| formula | symmetry | case | theory | result |
|---|---|---|---|---|
| cobalt(III) oxyhydroxide | R3m | - | PBEsol | calculated least direct gap 0.92 eV |
| AcSnN | C2/m | - | r2SCAN+rVV10 | density 7.83 g/cm³; energy above competing phases 95 meV/atom; cohesive energy 4.84 eV/atom; states at Fermi level 0.10 per eV per atom |
| intermetallic LiHfIrPb | F-43m | - | r²SCAN | volume 17 Å³ per atom |
| Ba2MnTiO6 (barium manganese titanium oxide) | Fm-3m | - | r2SCAN+U | bulk modulus 176 GPa |
| Mn4SnTe5 (manganese tin telluride) | I4/mmm | - | r2SCAN+rVV10 | formation energy -0.4 eV per atom |
| LaIBr2 | Cmcm | - | r2SCAN+rVV10 | volume 32 Å³ per atom |
| PrRe2Os2B4 (praseodymium rhenium osmium boride) | P-4 | - | PBE | formation energy -0.3 eV per atom |
| cesium hexaiodoplatinate | Fm-3m | gap: HSE06, wavelength: 589, thickness: 500 | an independent-particle absorption spectrum with spin-orbit coupling (PBE, with HSE06's shift) | calculated height of the onset of absorption above the band gap with spin-orbit coupling 0.32 eV; spread of the onset of absorption between polarisations with spin-orbit coupling 0.00 eV; absorption coefficient at 589 nm with spin-orbit coupling 21.00 per μm; limiting solar efficiency of a film 500 nm thick with spin-orbit coupling 23.6 %; refractive index at 589 nm with spin-orbit coupling 3.19; birefringence at 589 nm with spin-orbit coupling 0.000 |
| Cr3CP | Cmcm | - | r²SCAN | bulk modulus 151 GPa |
| AcSbS | P4/nmm | - | r²SCAN | density 7.31 g/cm³; energy above competing phases -108 meV/atom; cohesive energy 4.86 eV/atom; states at Fermi level 0.09 per eV per atom |
| LiAs5O12 | Cm | - | r2SCANh | volume 11 Å³ per atom |
| MgZn2As2 (magnesium zinc arsenide) | P-3m1 | - | r2SCAN+rVV10 | formation energy -0.4 eV per atom |
| intermetallic Ta7Ni16Be6 | Fm-3m | - | r²SCAN | magnetic moment 0.0 μB per atom |
| LiS | I4/mcm | - | HSE06 | formation energy -1.0 eV per atom |
| AgPb3O6 (silver lead oxide) | C2/m | - | r²SCAN | magnetic moment 0.0 μB per atom |
| Hf4N5 | I4/m | - | r²SCAN | density 11.53 g/cm³; cohesive energy 7.34 eV/atom; states at Fermi level 0.16 per eV per atom |